Simulation summary

| Crystal | Symmetry | Method | DOS within ~0.4 eV of E<sub>F</sub> [states/eV per atom] |
|---|---|---|---|
| triclinic Zr<sub>2</sub>Ta<sub>5</sub>C<sub>7</sub> | No. 2 | DFT (PBEsol) | 0.291 |